Formula & Case & Theory & Remark & Result \\
\hline
non-crystalline In-Zn oxide of metal composition In:Zn = 1:3 & O atom (bonded to 1 In and 3 Zn; 3.01 Å from the defect) at interstitial H (charge -1; as a hydroxyl; nearest metals Zn at 2.4 Å, Zn at 2.9 Å, In at 2.9 Å, Zn at 2.9 Å and In at 3.0 Å) & LAK on r2SCAN geometries & such values missed their lab check; a learned potential made the glass; it may ionize in a larger cell; metals trap two of the electrons, and in HSE06 such forms are almost never as stable as charge +1; includes a lasting rearrangement of the glass & nuclear quadrupole coupling constant C_Q of ¹⁷O -2.58 MHz \\
non-crystalline Ga-Zn oxide of metal composition Ga:Zn = 2:1 & O atom (of a hydroxyl; neighbours Zn at 1.98 Å (which has 4 O), Ga at 2.03 Å (5 O); H at 0.968 Å; 0.97 Å from the defect) at interstitial H (charge +1; as a hydroxyl; nearest metals Zn at 2.3 Å, Ga at 2.4 Å, Zn at 2.8 Å, Ga at 3.0 Å and Ga at 3.1 Å) & HSE06 on r2SCAN geometries & such values missed their lab check; a learned potential made the glass & nuclear quadrupole coupling constant C_Q of ¹⁷O -6.04 MHz; electric-field-gradient (EFG) asymmetry η 0.43 \\
non-crystalline Ga-Zn oxide of metal composition Ga:Zn = 1:5 & O atom (bonded to 4 Zn at 1.90 to 1.97 Å), no defects, quench #5 & r2SCAN with semicore states & such values missed their lab check; a learned potential made the glass & nuclear quadrupole coupling constant C_Q of ¹⁷O -1.58 MHz \\
amorphous oxide with a metal composition of In:Ga:Zn = 3:1:2 & O atom (bonded to 2 In and 2 Zn; 3.28 Å from the defect) at an O vacancy holding one H (charge -1; as H on metal; the missing O was bonded to 1 In and 2 Zn; nearest metals Zn at 1.8 Å, In at 1.9 Å, Zn at 1.9 Å, In at 3.1 Å and Ga at 3.5 Å) & r2SCAN meta-GGA & such values missed their lab check; a learned potential made the glass; it may ionize in a larger cell; metals trap two of the electrons, and in HSE06 such forms are almost never as stable as charge +1 & nuclear quadrupole coupling constant C_Q of ¹⁷O -2.36 MHz; electric-field-gradient (EFG) asymmetry η 0.82 \\
amorphous In-Ga oxide (In:Ga = 1:1) & O atom (bonded to 2 In and 1 Ga at 1.85 to 2.09 Å), defect-free, quenched sample 5 & LAK on r2SCAN geometries & such values missed their lab check; a learned potential made the glass & nuclear quadrupole coupling constant C_Q of ¹⁷O 5.48 MHz \\
a-InGaZnO$_{4}$ at a low density of 5.24 g/cm³ & O atom (bonded to 3 In; 3.97 Å from the defect) at an O vacancy with one H 2.5 Å away (charge -1; as H on metal; the missing O was bonded to 1 In and 2 Zn; the metals nearest to the vacant site are Zn at 1.2 Å, In at 1.9 Å, Zn at 2.8 Å, Ga at 3.1 Å and Ga at 3.4 Å) & r2SCAN meta-GGA & such values missed their lab check; a learned potential made the glass; metals trap two of the electrons, and in HSE06 such forms are almost never as stable as charge +1 & nuclear quadrupole coupling constant C_Q of ¹⁷O 4.31 MHz; electric-field-gradient (EFG) asymmetry η 0.37 \\
non-crystalline In-Ga oxide of metal composition In:Ga = 2:1 & O atom (bonded to 3 In and 1 Ga at 1.86 to 2.39 Å), no defects, quench #8 & LAK on r2SCAN geometries & such values missed their lab check; a learned potential made the glass & nuclear quadrupole coupling constant C_Q of ¹⁷O 3.54 MHz \\
non-crystalline Ga-Zn oxide of metal composition Ga:Zn = 5:1 & O atom (bonded to 3 Ga; 3.03 Å from the defect) at an O vacancy (charge 0; the missing O was bonded to 3 Ga; nearest metals Ga at 1.4 Å, Ga at 1.6 Å, Ga at 2.6 Å, Ga at 3.3 Å and Ga at 3.3 Å) & r2SCAN meta-GGA & such values missed their lab check; a learned potential made the glass; includes a lasting rearrangement of the glass & nuclear quadrupole coupling constant C_Q of ¹⁷O 2.82 MHz; electric-field-gradient (EFG) asymmetry η 0.82 \\